First-principles data

amorphous Ge-Se-Sb (39 at.% Se and 17 at.% Sb, balance Ge)
functional: r2SCAN+rVV10
remark: a learned potential made the glass; this method failed its lab check; its conductivities tend to be low
thermal conductivity (Allen-Feldman, 600 K): 0.199 W/mK